Computed values

crystal  space group  system  theory  density of states within about 0.4 eV of the Fermi level [states/eV per atom]
Hf2Te3  R-3  Br substituting for Te, 1 in 18  HSE06  0.362